DFT results

1. Ga–Ga pair (neutral atoms, isolated), lowest-lying state found, rV(r)/(Z_1Z_2) in atomic units: scalar-relativistic r2SCAN (remark: not checked against measurements) ratio of the interatomic potential to the unscreened nuclear Coulomb repulsion at 1.2 Å 0.00337, ratio of the interatomic potential to the unscreened nuclear Coulomb repulsion at 1.3 Å 0.00231, ratio of the interatomic potential to the unscreened nuclear Coulomb repulsion at 1.4 Å 0.00156, ratio of the interatomic potential to the unscreened nuclear Coulomb repulsion at 1.5 Å 0.00103, ratio of the interatomic potential to the unscreened nuclear Coulomb repulsion at 1.6 Å 0.000644, ratio of the interatomic potential to the unscreened nuclear Coulomb repulsion at 1.8 Å 0.000158
2. single gas-phase pair of neutral Rb and Ir atoms, lowest-energy electronic solution found, classical scattering integral over the repulsive part of the pair potential, energy as ECM: scalar-relativistic PBE0 (remark: not checked against measurements) transport cross-section σtr at E = 100 eV 4.92 Å², transport cross-section σtr at E = 300 eV 3.26 Å², transport cross-section σtr at E = 1000 eV 1.88 Å², transport cross-section σtr at E = 3000 eV 1.04 Å²
3. the reaction CNH2* → NH2* + C* on Al-terminated γ-TiAl(110): harmonic transition-state theory on optB88-vdW//rev-vdW-DF2 (remark: the same calculation in rev-vdW-DF2 missed its lab check on barriers) log10 of the forward rate coefficient in s⁻¹ at 200 °C 7.4, log10 of the forward rate coefficient in s⁻¹ at 300 °C 8.5, log10 of the forward rate coefficient in s⁻¹ at 400 °C 9.2, common logarithm of the rate constant of the back reaction in s⁻¹ per site, at 300 °C and unit coverages 1.0
4. YAl3N4 (Cm), Ni on Al's site, an ordered alloy, on the 2a site with 4 N neighbours at a mean 1.96 Å: r2SCAN with HSE06 band edges (remark: a further charge may be stable; this method missed its lab check) highest stable defect charge state 3 e, lowest value of q among the stable charge states -2 e